- V2AlC MAX phase [P63/mmc], Sb substituting for Al, 1 in 8: PET-OMat-S (machine-learned potential) substitution energy 0.82 eV
- MoCoGe$_{4}$ (molybdenum cobalt germanide) [Pmc2$_{1}$, #26], (110) facet, 9.5 Å film: r²SCAN+rVV10 workfunction 4.83 eV